First-principles data

InScB2N4 in I-42m
functional: PBEsol
E_f: -0.51 eV/atom

W4GaC2As in P-6m2
functional: r2SCAN
E_f: 0.15 eV/atom

hexagonal CuGeNS in No. 186
functional: SevenNet-0 (machine-learned potential)
E_f: 0.59 eV/atom

tetragonal LaYGeMoO8 in No. 82
functional: r2SCAN+D3(BJ)
E_f: -2.91 eV/atom